When In$_3$P$_2$O$_8$ in I$\bar{4}$3d, #220 is calculated with HSE06, the calculated widest band gap in the vicinity of the Fermi level is 4.493 eV and the calculated energy separation between the highest filled and lowest empty states is 4.493 eV. When a nanosheet of Zr$_3$TaSe$_8$ in C2/m, #12 (1 ML) is calculated with r²SCAN+D3(BJ), the density of states within about 0.2 eV of the Fermi energy is 0.306 states/eV per atom. When a substitutional Hf impurity at the Mo site (15-fold site) in Mo$_5$Si$_3$ in C2/c, #15 (on 1 of 20 sublattice sites) is calculated with r2SCAN, the lattice parameter a is 10.85 angstrom, the b-axis length is 9.677 angstrom, the cell parameter along the c axis is 4.920 angstrom, the mean distance between the dopant and its 15 nearest neighbours is 2.911 angstrom and the change in cell volume per atom is 1.172 %. We ran r2SCAN on K3AuSn4 in Pmmn and found that its lattice parameter a is 7.016 angstrom, its b-axis length is 12.60 angstrom and its cell parameter along the c axis is 6.582 angstrom. We ran HSE06 on BeZn$_3$S$_2$Se$_2$ in R3m, #160 and found that its calculated band gap is 2.87 eV. When selenium substituting for oxygen (site 3 of 3) in Ba2LaRuO6 in P-1 (1 out of 24) is calculated with r2SCAN (remark: not the ground state), the lattice parameter a is 6.085 angstrom, the b-axis length is 6.022 angstrom, the cell parameter along the c axis is 6.237 angstrom, the mean dopant–nearest-neighbour distance is 2.399 angstrom and the change in cell volume per atom is 3.649 %. When LaTa2SiGeC in P4mm is calculated with r2SCAN, the density of states within about 0.4 eV of the Fermi energy is 0.508 states/eV per atom and the mixing enthalpy with respect to P4/mmm LaTa$_2$Si$_2$C and P4/mmm LaTa$_2$Ge$_2$C is -3.510 meV atom⁻¹. We ran r2SCAN on Mg4ScTi3Rh4Pt4 in P-42m and found that its theoretical density is 10.03 g/cm^3, its mean nearest-neighbour distance is 2.686 angstrom, its lattice parameter a is 6.372 angstrom, its cell parameter along the c axis is 6.026 angstrom, its average distance between Sc and its 14 nearest neighbours is 2.901 angstrom and its average distance between Ti and its 14 nearest neighbours is 2.882 angstrom. When a substitutional Au impurity at the Ag site (4-fold site) in Ag$_6$SiSO$_8$ in I4$_1$/amd, #141 (on 1 of 12 sublattice sites) is calculated with v2-sregTM, the calculated widest band gap in the vicinity of the Fermi level is 0.875 eV. When a substitutional Sb impurity at the Se site (6-fold site) in Rb$_2$BaSn$_2$Se$_4$ in C2/m, #12 (on 1 of 12 sublattice sites) is calculated with WC (remark: doubtful: it includes the strain energy of another functional's geometry), the substitution energy is 1.92 eV. We ran MACE-MPA-0 (machine-learned potential) on a neutral Cu vacancy in La$_4$Cu$_4$O$_4$SSe$_3$ in P4mm, #99 (32 atoms per supercell, pure elements as reference) and found that its E$_f$ is 0.06 eV. When orthorhombic LiInS$_2$ (100) (13.8 Å thick) is calculated with HSE06, the surface energy γ is 0.53 J/m2. We ran LDA on LaRhSi (001) in P2$_1$3, #198 (12.7 Å thick) (remark: doubtful: it includes the strain energy of another functional's geometry) and found that its surface energy γ is 1.59 J/m2. We ran r2SCAN on the (100) surface of SrAuCuGe2 in I-4m2 (4.3 Å film) and found that its surface energy γ is 0.89 J/m2. We ran SevenNet-l3i5 (machine-learned potential) on Ga substituting for Ge in Sc2V2GeSi in P4mm (1 in 4) and found that its substitution energy is 0.97 eV. When Sr$_2$IrBiO$_6$ in P$\bar{1}$, #2 is calculated with MACE-MPA-0 (machine-learned potential) (remark: not the ground state; doubtful), the Voigt–Reuss–Hill shear modulus is 31.60 GPa, the polycrystalline Young's modulus (Hill) is 86.93 GPa, the highest Γ-point phonon frequency of the simulation cell is 567.8 cm⁻¹, the Voigt-Reuss-Hill Poisson ratio ν$_{VRH}$ is 0.376, the polycrystalline longitudinal elastic wave velocity v$_l$ is 4.572 km/s and the transverse sound velocity v$_t$ of the polycrystalline aggregate is 2.040 km/s.